Calculated properties

r²SCAN+rVV10 gives hexagonal cadmium sulfide (11-20)/tantalum pentoxide (111) a work of separation of 0.67 J/m2, a minimum distance across the interface d_min of 2.20 Å and a dipole potential step across the interface of -0.15 eV.